{"formula": "AgZnInO3", "sg": "R3m", "xc": "DFT (r2SCAN)", "mass per unit volume [g cm⁻³]": 6.76, "energy relative to competing phases [meV/atom]": -3, "E_coh [eV/atom]": 3.90}
{"formula": "tetragonal Be2GeP4Sn", "sg": "I-4", "xc": "DFT (r2SCAN)", "V/N [A^3/atom]": 18.7}
{"formula": "stannite-type CuInS4Zn2", "xc": "hybrid DFT (HSE06)", "computed smallest valence-to-conduction band separation at the same k-point [eV]": 2.06, "computed SOC-corrected band gap [eV]": 2.05, "mass per unit volume [g cm⁻³]": 4.38, "energy relative to competing phases [meV/atom]": 3}
{"formula": "tetragonal C2GeN4", "sg": "P-4n2", "xc": "hybrid DFT (HSE06)", "computed smallest valence-to-conduction band separation at the same k-point [eV]": 5.59, "computed SOC-corrected band gap [eV]": 5.26}
{"formula": "Os3As2S4", "sg": "P21/c", "xc": "hybrid DFT (HSE06)", "computed band gap [eV]": 0.58}
{"formula": "trigonal Mg15O18V2", "sg": "P-31m", "xc": "hybrid DFT (HSE06)", "enthalpy of formation [eV/atom]": -2.78}
{"formula": "orthorhombic Al5Re3Sm4", "sg": "Amm2", "xc": "DFT (r2SCAN)", "V/N [A^3/atom]": 20.0}
{"formula": "orthorhombic GaIn2N3", "sg": "Pna21", "xc": "DFT (r2SCAN)", "total magnetic moment per atom [μB per atom]": 0.00}